DFT results

## clean (110) surface of molybdenum, surface Mo atom (bonded to 2 H and 10 Mo; level with the adsorbate-free surface's top heavy atom) beside the adsorbed product of the step H2 → H* + H* (H2 dissociates at a bond to H), coverage = 0.89/nm2
r2SCAN on r2SCAN+rVV10 geometries results
remark: the product may have lower forms
atoms-in-molecules (AIM) charge on Mo in the ground state: 0.28 e
net Bader charge of the core-ionized molybdenum atom, core-hole charge included: -0.17 e